Calculated properties

r²SCAN+U+rVV10 predicts that orthorhombic CrRb$_{2}$Cl$_{3}$F [No. 71] has a net magnetic moment of 0.00 μB per atom.